First-principles data

At the LAK with a full core hole on r2SCAN geometries level, an O atom (neighbours Ga at 1.82 Å (which has 4 O), Ga at 1.89 Å (4 O), Ga at 2.11 Å (5 O); 2.31 Å from the defect) at an O vacancy (charge +2; the missing O was bonded to 4 Ga; nearest metals Ga at 2.1 Å, Ga at 2.2 Å, Ga at 2.3 Å, Ga at 2.4 Å and Ga at 3.3 Å) in Ga2O3 with an amorphous structure (convolved with a 1 eV broadening function, energies calibrated on the observed peak of ZnO) (remark: such values missed their lab check; a learned potential made the glass) shows an oxygen K-edge photoabsorption onset (defined by σ reaching 0.25 Mb) of 532.53 eV, an O K-edge XAS centroid (528–548 eV) of 538.42 eV, an energy of the 1st of 3 peaks in the oxygen K-edge X-ray absorption spectrum of 534.3 eV, an E_peak (O K-edge XAS, 2nd of 3 peaks) of 538.5 eV and an E_peak (O K-edge absorption, peak 3 of 3) of 545.2 eV.
At the PBEsol level, Co-doped polar orthorhombic ZrO2 (Pca2₁) with Co on 6.25% of cation sites and charge-compensating vacancies on 3.12% of O sites (σ = 0, Zr30Co2O62 SQS (one configuration), homogeneous P reversal through P4_2/nmc) (remark: not checked against measurements) shows an energy difference between the reversed and initial states at fixed dopant positions of 14.6 meV per formula unit and a spontaneous polarization Ps (half the switched charge along c) of 45.5 μC cm⁻².
At the r2SCAN+rVV10 level, initially bare Ge(100), with buckled dimers (p(2×2)), after adsorbing 12.5 N per nm² (1.28 nm² cell) (remark: a rebuilt layer, which a real surface needn't reach) shows a mean Bader charge of added N bonded to 3 Ge of -1.55 e and a mean N-Ge bond length for added nitrogen bonded to 3 Ge of 1.905 Å.
At the PBE0-D3(BJ)/SMD//B3LYP-D4 level, the aqueous NH2OH + Ti(OH)3(NHTi(OH)3) reaction that gives Ti(OH)3(ONH2) + Ti(OH)3(NH2) (undissociated solutes at 1 mol L⁻¹ in pure water, no explicit solvent molecules) (remark: checked against only a few measurements) shows a free energy of reaction ΔGr (T = 25 °C) of -100.5 kJ/mol.
According to PBEsol ΔSCF on r2SCAN+rVV10 geometries, a Si atom (bonded to 4 F, and to O of the surface) of intact adsorbed SiF4 on hydroxylated α-Al2O3(0001) surface with 15.3 bridging OH groups per nm² (at a coverage of 0.73/nm²) (remark: not checked against measurements; a bond of the surface opens) has a Si 2p3/2 core-level shift with respect to Si bound to 4 F atoms in gaseous SiF4 of -3.53 eV.
At the HSE06 on r2SCAN geometries level, an In atom (bonded to 5 O; to 6 O without the defect; 2.01 Å from the defect) at an O vacancy (charge 0; the missing O was bonded to 3 In; nearest metals In at 1.5 Å, In at 2.0 Å, In at 2.3 Å, In at 3.4 Å and In at 3.6 Å) in In2O3 with an amorphous structure (remark: such values missed their lab check, which had only other elements; a learned potential made the glass; it may ionize in a larger cell) shows a quadrupole coupling constant C_Q of ¹¹⁵In of -194 MHz.
According to r2SCAN, the perfect screw dislocation in InAs (space group F-43m) (Burgers vector 1/2⟨110⟩, line along ⟨110⟩, core structure: shuffle set, in the middle of a six-membered ring, dipole array with cores 21 Å apart) (remark: not checked against measurements; the cell has little or no gap, so it may not be converged) has a shortest In-As bond length at the dislocation core of 2.59 Å and a max. In-As bond length (dislocation core) of 2.86 Å.
According to r2SCAN+rVV10, Ru(0001) slab, initially bare, with Br surface coverage of 7.9 atoms per square nanometre (surface unit cell of 0.76 nm²) (remark: from a provisional projection) has a mean Br-Ru ICOHP for added Br bonded to 2 Ru of -2.01 eV and an average Br–Ru ICOBI of added Br atoms coordinated to 2 Ru of 0.33.
At the r2SCAN level, N on O's site in amorphous InGaZnO4 (cooled at 3 K/ps) (charge -1, as a nitride ion, with N bonded to Zn at 1.94 Å, In at 2.09 Å, In at 2.18 Å, In at 2.23 Å) (remark: a learned potential made the glass) shows a highest harmonic wavenumber of the defect with the host atoms frozen of 640 cm⁻¹ and a Bader charge q_Bader of that N of -1.52 e.
At the ωB97X-D3(BJ) level, gaseous GaMePh⁻ (singlet, anion of: methyl(phenyl)gallium) shows a zero-point energy of 3.376 eV.
At the rev-vdW-DF2 level, MoO2Cl2* + Si* -> MoO2Cl* + SiCl* on Mo (321) shows a Mo-Cl separation at the saddle point for the dissociating bond of 4.10 Å, a chlorine-silicon distance in the activated complex (bond being formed) of 2.17 Å, a magnitude of the imaginary vibrational wavenumber at the saddle point, slab kept rigid of 42 cm⁻¹, a net adsorbate charge at the transition state from Bader analysis of -2.38 e and a zero-point energy correction to the forward activation energy of -0.02 eV.
According to HSE06 on r2SCAN geometries, an O atom (bonded to 2 In and 2 Zn; 3.31 Å from the defect) at an O vacancy (charge +2; the missing O was bonded to 2 In, 1 Ga and 1 Zn; nearest metals Zn at 2.0 Å, In at 2.3 Å, In at 2.4 Å, Ga at 2.5 Å and Ga at 2.7 Å) in amorphous oxide with a metal composition of In:Ga:Zn = 4:2:3 (remark: such values missed their lab check; a learned potential made the glass) has an electric quadrupole coupling constant C_Q of the O-17 nucleus of 3.93 MHz.
According to PBE0-D3(BJ), gaseous PMe2(NH2) has a P-L bond length (L bound through C) of 1.833 Å, a P-L bond length (L bound through N) of 1.705 Å, an IAO net atomic charge on the central phosphorus atom of 0.72 e and a q_Bader(P), central atom of 1.78 e.
According to optB88-vdW//rev-vdW-DF2, the decomposition CH2N* → CH2* + N* over Si-terminated IrSi(011), indexed with b < a < c (remark: the same calculation in rev-vdW-DF2 missed its lab check) has a forward activation barrier from the adsorbed reactant of 1.97 eV.
According to LC-ωPBE-D3(BJ)/SMD//B3LYP-D4, the aqueous cleavage of the Si-N bond of SiF3-NHSiH3 (a cluster model of silicon nitride) by H3PO4 with H3O⁺ (3 further explicit waters, etchant at 1 mol/L, its parts already together, associative path) (remark: this method missed its lab check; in ωB97M-V/SMD it lies below a neighboring minimum, so is no barrier from that side) has a ΔG‡(TS1) vs. separated reactants (Si–O formation, 25 °C) of 26.9 kJ/mol.
At the B2GP-PLYP-D3(BJ)//ωB97X-D3(BJ) level, the gas-phase dissociative ionization e⁻ + Sn(SiMe3)Cl3 → SnCl3 + SiMe3⁺ + 2 e⁻ (remark: not checked against measurements) shows an Eth (thermochemical, 0 K) of 9.35 eV.
At the rev-vdW-DF2 level, the band of the O-H stretch of hydrogen-bonded OH bonded to Hf and Si (one mode per cell) at the reacting site before the step O-HfCl3* + N2H4 → O-HfCl2(NHNH2)* + HCl (earlier: HfCl4 binds at O-H and loses Cl as HCl) on α-cristobalite SiO2(101) surface with 4.9 single silanol groups per nm² (1.6 nm² supercell) shows a d_avg of the bonds involved in the stretching mode of 0.990 Å.
According to optB88-vdW//r2SCAN+rVV10, the reaction RuCp2 → C10H9Ru* + H* (by C-H scission, with the H going to the surface's N; RuCp2 = bis(cyclopentadienyl)ruthenium) on TiN(100) (clean surface) (1.16 nm² surface unit cell) (remark: not checked against measurements) has an E(adsorbed products) − E(separated reactants) of 0.02 eV.
According to r2SCAN, a Zn atom (bonded to 4 O; 3.65 Å from the defect) at an O vacancy (charge 0; the missing O was bonded to 1 In and 4 Zn; nearest metals Zn at 1.7 Å, Zn at 1.7 Å, In at 2.3 Å, Zn at 2.3 Å and Zn at 2.4 Å) in a-InZnO (In:Zn = 1:5) (remark: such values missed their lab check; a learned potential made the glass; it may ionize in a larger cell) has a ⁶⁷Zn quadrupolar coupling constant C_Q of -19.8 MHz and an electric-field-gradient (EFG) asymmetry η of 0.55.
According to RPBE//r2SCAN+rVV10, the etch step CHF3(g) → CHF (on 1 O) + 2 F (each on 1 Ir) (CHF3 breaking its C-F bond) on clean IrO2(110) slab (surface unit cell of 1.20 nm²) (remark: not checked against measurements) has an adsorption energy before reaction (negative if bound) of 0.20 eV.
According to PBEsol, Ni2GeP (space group Pbcm) (r2SCAN-optimized geometry, lattice parameters a > b > c) has a mean Fermi velocity vF of 5.74 ×10⁵ m/s.
At the rev-vdW-DF2 level, O-adatom-covered ε-TaN(10-11) (N-terminated) (1.12 nm² surface supercell) (remark: not checked against measurements; the surface itself rearranges) shows a ΔEf per adsorbate at 7.1 nm^-2 vs. O2(g), mean of -4.01 eV and a ΔEf per adsorbate at 10.7 nm^-2 vs. O2(g), mean of -3.59 eV.
At the transition-state theory on r2SCAN+rVV10 level, the reaction O-H* + Hf(MeCp)2Me(OMe) → O-Hf(MeCp)2(OMe)* + CH4 (Hf(MeCp)2Me(OMe) = methoxo(methyl)bis(methylcyclopentadienyl)hafnium) at a full inhibitor layer of bis(dimethylamino)dimethylsilane (bound by SiMe2(NMe2)2 + H* → SiC4H12N* + C2H7N; 1.7 per nm²) on amorphous HfO2 with 6.7 OH/nm² (surface cell area 1.19 nm², p = 10 Pa) (remark: not checked against measurements; a surface atom is drawn up, over an unknown barrier; an unconfirmed saddle; one patch of a glass that a learned potential made; the separated products may be too high; with estimated vibrations) shows a lg(r_net / s⁻¹) per site, competing pathways excluded, T = 150 °C of -22.1, a lg(r_net / s⁻¹) per site, competing pathways excluded, T = 250 °C of -18.8 and a lg(r_net / s⁻¹) per site, competing pathways excluded, T = 350 °C of -16.5.
At the r2SCAN+rVV10 level, tetragonal (P42/nmc) ZrO2 with Ti on 6.25% of the cation sites (clamped to the polar phase's (111) plane at -3% biaxial strain, in its own lowest orientation, one quasi-random Zr30Ti2O64 cell) (remark: not checked against measurements; the tetragonal cell is distorted, and is tetragonal only on average) shows a calculated electronic band gap (counting any defect levels) of 3.80 eV.
At the ωB97X-D3(BJ) level, gaseous GeCl4(NH3)⁺ (doublet, in loosely held pieces, cation of: amminetetrachlorogermanium) (remark: DFT may falsely share the charge between the ion's pieces) shows a zero-point energy of 1.163 eV.
According to r2SCAN+rVV10, B and La co-doped wurtzite AlN (4.17% and 4.17% of cation sites, respectively) (stress-free, Al44B2La2N48 SQS supercell, one configuration) (remark: this method missed its lab check) has an ε∞,⊥ of 4.49 and a high-frequency relative permittivity ε∞ along c of 4.64.
At the rev-vdW-DF2//r2SCAN+rVV10 level, HfCl4 adsorbed on a full inhibitor layer of ethanol (bound by EtOH → C2H5O* + ½ H2; 4.7 per nm²) on bare Cu(111) (1.48 nm² cell) (remark: not checked against measurements) shows a ΔE_ads for the molecularly adsorbed state (negative = stable) of -0.31 eV.
At the r2SCAN+rVV10 level, perovskite SrTiO3 ((110) film clamped to the lattice of BaSnO3, space group Cc) (remark: not checked against measurements) shows an E(strained) − E(stress-free) of 318.9 meV per formula unit, an average in-plane stress σ_avg (> 0 for tension) of 12.7 GPa and an applied biaxial strain (positive for tension) of 5.74 %.
According to transition-state theory on optB88-vdW//r2SCAN+rVV10, the reaction Ru(tmm)(CO)3 → Ru(tmm)(CO)2* + CO (Ru(tmm)(CO)3 = tricarbonyl(trimethylenemethane)ruthenium) at a full inhibitor layer of hexafluoroacetylacetone (enol) (bound by Hhfac + NH2* → C5HO2F6* + NH3; 1.7 per nm²), less one molecule per cell, on amorphous Si3N4 with 4.3 NH2 and 4.3 NH per nm² (1.16 nm² cell, gas at 10 Pa) (remark: not checked against measurements; an unconfirmed saddle; its edge-sharing tetrahedra may be unusually reactive; one patch of a glass that a learned potential made; the slab has a lower form; with estimated vibrations) has a lg(r_net / s⁻¹) per site, competing pathways excluded, T = 150 °C of -11.4, a lg(r_net / s⁻¹) per site, competing pathways excluded, T = 250 °C of -9.2 and a lg(r_net / s⁻¹) per site, competing pathways excluded, T = 350 °C of -7.8.
At the RPBE//rev-vdW-DF2 level, the reaction of adsorbed H2 with adsorbed Cl to give adsorbed HCl and adsorbed H on Rh(111) pre-covered with 7.0 Cl atoms per nm² (1.01 nm² surface supercell) (remark: not checked against measurements) shows a ΔEr (each adsorbed species calculated separately) of -0.45 eV.
According to RPBE//rev-vdW-DF2, the elementary step CH3NC(CH3)NC* → CH3CNCH3* + CN* on RhAl(110) with mixed Al/Rh termination (remark: not checked against measurements) has a ΔEr (each adsorbed species calculated separately) of 0.23 eV.
At the scalar-relativistic r2SCAN level, the sodium–potassium neutral-atom pair in isolation (interaction energy as a fraction of the bare internuclear repulsion, lowest state identified) (remark: not checked against measurements) shows a screening function at r = 1.5 Å of 0.00505, a screening function at r = 1.6 Å of 0.00376, a screening function at r = 1.8 Å of 0.00213, a screening function at r = 2 Å of 0.00126, a screening function at r = 2.2 Å of 0.000729 and a screening function at r = 2.4 Å of 0.000364.